Calculated properties

We ran rVV10 on NaSr4B3N6 (space group Im-3m, cubic) and found that its theoretical lowest direct bandgap is 2.634 eV.
We ran HSE06 on MgPb2Zn2Se5 (space group I-4m2, tetragonal) and found that its E_form is -0.73 eV/atom.
We ran vdW-DF on CsLiI2 (space group Immm) and found that its atomic volume is 43.7 Å³/atom.
When Rb3K3Te2SSe3 (space group R3, rhombohedral) is calculated with HSE06, the theoretical band-gap energy is 1.57 eV.
When La2Cr2O3S2 (space group I4/mmm, tetragonal) is calculated with HSE06 (remark: not the ground state; doubtful), the theoretical band-gap energy is 1.15 eV.
When Ru3Ni2Al5 (space group P2/m, monoclinic) is calculated with MACE-MPA-0 (machine-learned potential), the E_form is -0.70 eV/atom.
We ran r2SCAN on CsCdP (space group P-6m2) and found that its hole effective mass (harmonic mean over directions) is 0.213 m₀.
When FeCoPt2 (space group P4/mmm, tetragonal) is calculated with PBEsol, the unit-cell edge length a is 3.775 Å, the c-axis length is 3.703 Å, the D_calc is 15.89 g/cc, the average nearest-neighbor distance is 2.644 Å and the average distance from Pt to its 12 nearest neighbors is 2.652 Å.
We ran r²SCAN+rVV10 on AgF (space group I4/mmm, tetragonal) and found that its theoretical band-gap energy is 0.00 eV. Experimentally, AgF (rocksalt, Fm-3m) has a band gap of 2.8 eV (indirect).
When chalcopyrite AgFeSe2 (space group I-42d) is calculated with r2SCAN, the lowest optical phonon frequency at Γ (imaginary shown as negative) is 30.25 cm^-1.
When NaScSSe (space group P3m1, trigonal) is calculated with mBEEF, the atomic volume is 23.9 Å³/atom.
When HfMo3C4 (space group Cmmm, orthorhombic) is calculated with PBEsol, the E_form is -0.21 eV/atom.
When MgCd2ZnS4 (space group Pm) is calculated with r²SCAN+D4, the hole effective mass (harmonic mean over directions) is 0.541 m₀.
When NbCoCuAl (space group F-43m) is calculated with LDA, the lowest optical phonon frequency at Γ (imaginary shown as negative) is 142.5 cm^-1.
We ran MACE-MPA-0 (machine-learned potential) on Nb2VAu9 (space group P-3m1, trigonal) and found that its lowest optical phonon frequency at Γ (imaginary shown as negative) is 29.92 cm^-1.
We ran r2SCAN on Cu3Ni (space group I4/mmm, tetragonal) and found that its atomic volume is 11.1 Å³/atom.
When Ga3AlAsSb3 (space group Pmm2, orthorhombic) (+2.4% biaxial strain in the (100) plane) is calculated with r2SCAN (remark: doubtful: the gap is so narrow that the bands may be crossed or inverted), the theoretical lowest direct bandgap is 0.213 eV.
We ran r2SCAN on Dy2CN2O2 (space group P-3m1) (on the lattice of La2CN2O2) and found that its largest local magnetic moment (spin contribution) is 4.836 Bohr magnetons.
When Heusler MnCo2Si (space group Fm-3m) (+1.5% biaxial strain in the (110) plane) is calculated with PBEsol (remark: without LO-TO splitting), the top zone-centre optical mode is 333 cm^-1.
When Pt2CdCu (space group P4mm, tetragonal) is calculated with rev-vdW-DF2, the atomic volume is 15.6 Å³/atom.
We ran PET-OMAD-S+D3(BJ) (machine-learned potential) on CaZn2PBr3 (space group Pm, monoclinic) and found that its atomic volume is 25.0 Å³/atom.
We ran LDA on PbTe (space group P63/mmc, hexagonal) (+1.6% uniaxial strain along [11-20]) (remark: doubtful: the smearing may have much effect on the result) and found that its lowest optical phonon frequency at Γ (imaginary shown as negative) is 44.81 cm^-1.
We ran AM05 on CdIn2SiO6 (space group R-3, rhombohedral) and found that its E_form is -1.69 eV/atom.
When MgCd2HgTe4 (space group P2/m) is calculated with PET-OMat-S (machine-learned potential), the atomic volume is 29.0 Å³/atom.